With r2SCAN, we obtain for sulfur substituting for oxygen (SO) in cassiterite (SnO2) (net spin 1 μB at charge +5 and 0 μB at charge +4) (remark: one charge is never the lowest (negative U); the same atoms are lower as another defect; it has rearranged away from the named sites; an unsure charge correction; one charge would lose its carrier to a band) a mass-weighted displacement ΔQ between the charge states (+5/+4) of 6.97 amu^½ Å and a largest displacement of an atom between the charge states (+5/+4) of 0.53 Å.
With harmonic transition-state theory on rev-vdW-DF2, we obtain for the reaction Cu(hfac)(cod)* → Cu(CF3C(O)CC(CF3)O)(cod)* + H* on Al-terminated θ-CuAl2(001) precovered with 21.9 Cu per nm² (1.83 nm² cell, cod: 1,5-cyclooctadiene, hfac: hexafluoroacetylacetonate) (remark: this method missed its lab check on clean surfaces' barriers; the barrier may be far too high, as the path may not begin at the reactant's lowest pose; counts from the reactant's rearranged layer; the top may be too high, as its layer is in a higher form than the reactant's; the layer is metastable; may be too fast, as any rise to the separated fragments isn't counted) a log10 of the reaction probability per collision from the gas (300 °C) of 0.0.
Calculations on stepped Ni(100) with a close-packed step and a single Ni adatom with transition-state theory on RPBE (remark: the same calculation in r2SCAN+rVV10 missed its lab check on barriers; the prefactor is assumed, and may be tenfold off) yield a rate per path of descending the step by exchange (25 °C) of 0.057 s⁻¹, a rate per path of descending the step by exchange (100 °C) of 34 s⁻¹, a rate per path of descending the step by exchange (250 °C) of 49000 s⁻¹ and a rate per path of descending the step by exchange (400 °C) of 2.7e+06 s⁻¹.
With PBEsol, we obtain for BeSe (beryllium selenide) (F-43m) (in shear on (111) along [1-10], other stresses relaxed) (remark: not checked against measurements) an engineering shear strain at the peak stress of 38.5 %.
Calculations on an O vacancy with added 2 H near the interface of SiO2 on Si0.5Ge0.5(001) strained to Si (0.3 Å into the Si0.5Ge0.5 from interface 1) with r2SCAN (remark: one site in one model; not checked against measurements) yield a passivation reaction energy (negative if exothermic) exchanging atoms with H2 molecules (Fermi level at mid-gap of Si0.5Ge0.5) of -0.47 eV.
Calculations on the reaction 1/2 S2(g) → S(surface) on S/4H-SiC(11-20) at 3.7 S per nm², starting from the bare surface (1.07 nm² cell) with r²SCAN+rVV10 (remark: this method missed its lab check on metals) yield a mean reaction energy (from zero up to this coverage) of -2.35 eV and a mean reaction energy (from 0.9 per nm² up to this coverage) of -2.44 eV.
Calculations on an O atom (bonded to 1 Ga and 3 Zn; 2.72 Å from the defect) at interstitial H (charge -1; as H on metal; nearest metals Zn at 1.7 Å, Zn at 2.0 Å, Zn at 2.4 Å, Zn at 2.5 Å and Zn at 2.9 Å) in a-Ga-Zn-O (cation ratio Ga:Zn = 1:5) with r2SCAN (remark: such values missed their lab check; a learned potential made the glass; usually not the lowest form at this charge) yield a quadrupole coupling C_Q of ¹⁷O of -1.60 MHz and a field-gradient asymmetry η of 0.76.
With ωB97M-V/C-PCM//B3LYP-D4 with no outer waters, we obtain for the displacement of 3 H2O from [Zr(OH)2(H2O)6]²⁺(aq) by C3H4O4(aq) to form [Zr(C3H3O4)(OH)(H2O)4]²⁺(aq) (ligand, in any protonation state: malonate) (remark: not checked against measurements, and ωB97M-V/SMD's mean absolute error on binding constants is 9.3 log units) a log10 of the equilibrium constant at 25 °C of 4.0.